{"compound": "Cu2Sn", "space_group": "P63/mmc", "method": "PET-OMAD-S (machine-learned potential)", "formation energy per atom [eV per atom]": 0.1}
{"compound": "TaW3S2Se4Te2", "space_group": "P3m1", "system": "ordered, space group P3m1, 8% unlike pairs", "method": "mBEEF", "remark": "doubtful: it includes the strain energy of another functional's geometry", "formation energy per atom [eV per atom]": -0.5}
{"compound": "Al2GaInBSb5", "space_group": "Cm", "method": "PET-OMAD-S (machine-learned potential)", "formation energy per atom [eV per atom]": 0.1}
{"compound": "Mo-Ir-Co-Pt compound Mo2IrCo2Pt3", "space_group": "Pmm2", "method": "hybrid DFT (HSE06)", "formation energy per atom [eV per atom]": -0.3}
{"compound": "Ir-Pb compound Ir3Pb4", "space_group": "R-3m", "method": "DFT (PBEsol)", "formation energy per atom [eV per atom]": 0.3}
{"compound": "Zr-Ir compound Zr3Ir", "space_group": "Pm-3n", "method": "SOGGA", "formation energy per atom [eV per atom]": -0.4}
{"compound": "indium copper selenide (InCu3Se2)", "space_group": "C2/m", "method": "MACE-MPA-0 (machine-learned potential)", "formation energy per atom [eV per atom]": -0.2}
{"compound": "Mg-La-Pt-Zn compound Mg3La3Pt2Zn", "space_group": "P-62m", "method": "DFT (PBEsol)", "formation energy per atom [eV per atom]": -0.7}
{"compound": "Pt-Li compound PtLi5", "space_group": "C2/m", "method": "DFT (r2SCAN)", "formation energy per atom [eV per atom]": -0.3}
{"compound": "lithium bismuth sulfide (Li3BiS4)", "space_group": "I4/mmm", "method": "hybrid DFT (HSE06)", "remark": "doubtful: it includes the strain energy of another functional's geometry", "formation energy per atom [eV per atom]": -0.6}
{"compound": "ordered In0.5Ga0.5P", "space_group": "Cmmm", "method": "DFT (PBEsol)", "formation energy per atom [eV per atom]": 0.2}
{"compound": "ordered HfS0.5Se1.25Te0.25", "space_group": "P3m1", "method": "MS1", "remark": "doubtful: it includes the strain energy of another functional's geometry", "formation energy per atom [eV per atom]": -1.4}